When the aqueous cleavage of the Si-Br bond of Si(SiH3)3-Br (a cluster model of silicon after a halogen's etch) by HO2⁻ (keeping its O-O bond) (3 further explicit waters, etchant at 1 mol/L, associative path) is calculated with r2SCAN-D4/SMD//B3LYP-D4 (remark: this method missed its lab check; rough, as its top isn't a saddle), the ΔG‡(25 °C, largest rise from reactants or any earlier minimum) is 31.6 kJ mol⁻¹ and the log10 of the per-bond transition state theory rate in s⁻¹ at 25 °C in 1 M etchant is 7.3.

We ran r2SCAN-D4/SMD//B3LYP-D4 on the aqueous cleavage of the Si-O bond of SiF3-OSiH3 (a cluster model of SiO2) by F⁻ (3 further explicit waters, etchant at 1 mol/L, associative path) (remark: this method missed its lab check; rough, as its top isn't a saddle) and found that its ΔG‡(25 °C, largest rise from reactants or any earlier minimum) is 43.3 kJ mol⁻¹ and its log10 of the per-bond transition state theory rate in s⁻¹ at 25 °C in 1 M etchant is 5.2.

We ran ωB97M-V/SMD//B3LYP-D4 on Si nitride Si-N bond cleavage by HF2⁻ (Si(NH2)(OH)2-NH2 cluster, aqueous phase) (microsolvated by 3 extra waters, 1 mol/L etchant, associative route, not the most favorable path found) (remark: this method missed its lab check; ωB97M-V's Si-N barriers are far below those from measured etch rates) and found that its ΔG‡(25 °C, largest rise from reactants or any earlier minimum) is 43.7 kJ mol⁻¹.

We ran ωB97M-V/SMD//B3LYP-D4 on the Si–C bond-breaking reaction in NH3-assisted aqueous hydrolysis of a low-k organosilicate, modeled by the Si(OH)3-CH3 cluster (3 extra explicit H2O, [etchant] = 1 M, associative pathway) (remark: this method missed its lab check) and found that its ΔG‡(25 °C, largest rise from reactants or any earlier minimum) is 162.6 kJ mol⁻¹, its log10 of the per-bond transition state theory rate in s⁻¹ at 25 °C in 1 M etchant is -15.7 and its base-10 logarithm of the second-order rate constant per bond in L/(mol·s) from the Eyring equation at 25 °C and infinite dilution is -15.7.

When Si-O bond breaking by H2F3⁻(aq) in SiO2 modeled as a Si(OSiH3)2(OH)-OSiH3 cluster (3 extra explicit H2O, [etchant] = 1 M, associative pathway) is calculated with ωB97M-V/C-PCM//B3LYP-D4 (remark: this method missed its lab check), the ΔG‡(25 °C, largest rise from reactants or any earlier minimum) is 53.2 kJ mol⁻¹ and the log10 of the per-bond transition state theory rate in s⁻¹ at 25 °C in 1 M etchant is 3.5.

When the aqueous cleavage of the B-O bond of [B(OH)3-OH]⁻ by H2O2 (keeping its O-O bond) (dissociative mechanism, 3 additional explicit waters, etchant concentration 1 mol/L) is calculated with PBE0-D3(BJ)/SMD//B3LYP-D4 (remark: this method missed its lab check), the ΔG‡(25 °C, largest rise from reactants or any earlier minimum) is 44.0 kJ mol⁻¹ and the log10 of the per-bond transition state theory rate in s⁻¹ at 25 °C in 1 M etchant is 5.1.

When Si-C bond breaking in the SiF3-CH(SiH3)2 model cluster for SiC or SiCO (etch species: HF2⁻, solvent: water) (3 extra explicit H2O, [etchant] = 1 M, associative pathway) is calculated with LC-ωPBE-D3(BJ)/SMD//B3LYP-D4 (remark: this method missed its lab check), the ΔG‡(25 °C, largest rise from reactants or any earlier minimum) is 112.5 kJ mol⁻¹ and the log10 of the per-bond transition state theory rate in s⁻¹ at 25 °C in 1 M etchant is -6.9.

When HCl-induced splitting of Si(OSiH3)F2-OSiH3 (SiO2 model cluster) at its Si–O bond under aqueous conditions (associative mechanism, 3 additional explicit waters, preformed etchant complex at 1 mol/L) is calculated with DLPNO-CCSD(T)/CBS//B3LYP-D4 plus ωB97M-V/SMD solvation (remark: this method missed its lab check), the ΔG‡(25 °C, largest rise from reactants or any earlier minimum) is 102.5 kJ mol⁻¹ and the log10 of the Eyring rate constant per bond (s⁻¹) at 25 °C and 1 M preassociated etchant is -5.2.

When the Si–N scission reaction between F⁻ and a water-solvated silicon nitride cluster (SiF3-N(SiH3)2) (3 extra explicit H2O, [etchant] = 1 M, associative pathway) is calculated with ωB97M-V/SMD//B3LYP-D4 (remark: this method missed its lab check; ωB97M-V's Si-N barriers are far below those from measured etch rates), the ΔG‡(25 °C, largest rise from reactants or any earlier minimum) is 61.0 kJ mol⁻¹ and the log10 of the per-bond transition state theory rate in s⁻¹ at 25 °C in 1 M etchant is 2.1.

We ran LC-ωPBE-D3(BJ)/SMD//B3LYP-D4 on the aqueous Si–O cleavage reaction between NH2OH (reacting at its O site) and Si(OSiH3)F2-OSiH3 (a molecular model of SiO2) (microsolvated by 3 extra waters, 1 mol/L etchant, associative route, not the most favorable path found) (remark: this method missed its lab check) and found that its ΔG‡(25 °C, largest rise from reactants or any earlier minimum) is 46.5 kJ mol⁻¹.

When the aqueous cleavage of the Al-O bond of Al(OH)2(H2O)-OSi(OH)3 (a cluster model of a silicate of Al) by H2O2 (keeping its O-O bond) (3 further explicit waters, etchant at 1 mol/L, an alternative to the lowest path found, a path on which the metal first binds the new group) is calculated with ωB97M-V/C-PCM//B3LYP-D4 (remark: this method missed its lab check; the metal has fewer neighbors than in many solids, so may react far more easily than its film; the metal may hold too few waters; ωB97M-V's barriers on metals are below measured ones; forms with a further bridge, which can be much lower, were left out), the ΔG‡(25 °C, largest rise from reactants or any earlier minimum) is 56.3 kJ mol⁻¹.

We ran ωB97M-V/SMD//B3LYP-D4 on Si-O bond breaking by HF2⁻(aq) in SiO2 modeled as a Si(OH)3-OSiH3 cluster (2 extra explicit H2O, [etchant] = 1 M, associative pathway) (remark: this method missed its lab check) and found that its ΔG‡(25 °C, largest rise from reactants or any earlier minimum) is 40.6 kJ mol⁻¹, its log10 of the per-bond transition state theory rate in s⁻¹ at 25 °C in 1 M etchant is 5.7 and its base-10 logarithm of the second-order rate constant per bond in L/(mol·s) from the Eyring equation at 25 °C and infinite dilution is 5.7.

When the aqueous oxidation of the Si-H bond of Si(GeH3)2(SiH3)-H (a cluster model of SiGe) by H2O2 (3 further explicit waters, etchant at 1 mol/L, an alternative to the lowest path found, one-step oxidation) is calculated with PBE0-D3(BJ)/SMD//B3LYP-D4 (remark: this method missed its lab check), the ΔG‡(25 °C, largest rise from reactants or any earlier minimum) is 138.8 kJ mol⁻¹.

When aqueous-phase Si–Cl scission of SiH3-Cl by the HF2⁻ ion (3 extra explicit H2O, [etchant] = 1 M, associative pathway) is calculated with PBE0-D3(BJ)/SMD//B3LYP-D4 (remark: this method missed its lab check; rough, as its top isn't a saddle), the ΔG‡(25 °C, largest rise from reactants or any earlier minimum) is 25.4 kJ mol⁻¹ and the log10 of the per-bond transition state theory rate in s⁻¹ at 25 °C in 1 M etchant is 8.3.

We ran ωB97M-V/C-PCM//B3LYP-D4 on the aqueous cleavage of the Si-O bond of Si(OH)3-OSi(OH)3 (a cluster model of SiO2) by water (helped by acetic acid) (3 extra explicit H2O, [etchant] = 1 M, associative pathway) (remark: this method missed its lab check) and found that its ΔG‡(25 °C, largest rise from reactants or any earlier minimum) is 90.5 kJ mol⁻¹ and its log10 of the per-bond transition state theory rate in s⁻¹ at 25 °C in 1 M etchant is -3.1.

When Si–Si scission by aqueous NH4⁺/HF2⁻ in SiH2(SiH3)-SiH3 (Si cluster model) (associative mechanism, 3 additional explicit waters, preformed etchant complex at 1 mol/L) is calculated with LC-ωPBE-D3(BJ)/SMD//B3LYP-D4 (remark: this method missed its lab check), the ΔG‡(25 °C, largest rise from reactants or any earlier minimum) is 114.4 kJ mol⁻¹ and the log10 of the Eyring rate constant per bond (s⁻¹) at 25 °C and 1 M preassociated etchant is -7.2.